Simulation summary

hybrid DFT (HSE06) gives an Ag interstitial defect in aluminum antimonide (AlSb) (remark: the guest may have taken a host atom's site) a distance from the Ag atom to its nearest neighbour, Al (charge -1) of 2.53 Å.